Calculated properties

Task: estimate the r2SCAN+D3(BJ) result for Sn2HfGeP4 (space group Cm).
Answer: ΔEf -0.09 eV per atom